DFT results

Crystal & Case & Functional & Remark & Result \\
\hline
V_O near the a-La$_{2}$O$_{3}$/a-HfO$_{2}$ interface & interface 2, depth 2.2 Å into a-HfO$_{2}$, 4 hafnium neighbors & HSE & one site in one model; the glass itself may hold the carrier; this method missed its lab check; includes rebonding & mass-weighted displacement ΔQ between the charge states (0/-2) 15.8 amu^½ Å \\
(2×1) O overlayer of 0.5 ML coverage on Mo(110), O in threefold hollows & one impact of a neutral 50 eV Ar atom, incident 75° off normal, on a line 1.74 Å from O 1.1 Å above the top and 1.92 Å from O 1.1 Å above the top, slab at 0 K, depth measured down from the highest host atom, negative above it & r2SCAN molecular dynamics & one trajectory, not a mean & gain in potential energy (at 26 fs) 0.03 eV; gain in potential energy (at 30.2 fs) 0.08 eV; gain in potential energy (at 55.9 fs) 2.56 eV; gain in potential energy (at 75.1 fs) 7.36 eV; gain in potential energy (at 97 fs) 5.84 eV; gain in potential energy (at 125.5 fs) 6.01 eV \\
Co(CH$_{2}$CHCH$_{2}$)(CO)$_{3}$_ad → Co(CO)$_{3}$_ad + CH$_{2}$CHCH$_{2}$_ad on I-precovered CoSi$_{2}$(111) (Si-term., 6.1 I_ad/nm²) & lateral cell area: 1.49 nm² & optB88-vdW//rev-vdW-DF2 & the same calculation in rev-vdW-DF2 missed its lab check on clean surfaces' barriers; the barrier may be far too high, as the path may not begin at the reactant's lowest pose; the layer rearranges into a higher form than its reference, and a lower one may exist; the search may have missed a lower arrangement of the layer; a lower path may have been missed & activation barrier from the adsorbed reactant 2.14 eV; energy of the transition state relative to the gas-phase reactant 1.54 eV \\
interstitial H near the interface of Si$_{3}$N$_{4}$ on the polar faces of GaN & in GaN, 2.3 Å from the Ga-face GaN(0001)/Si$_{3}$N$_{4}$ interface (no. 1), bonded to 1 N for q = +1 and 2 Ga for q = -1 & HSE & one site in one model; shallow levels aren't counted & stable charge with the Fermi level at the VBM of GaN 1 e; stable charge with the Fermi level at the CBM of GaN -1 e \\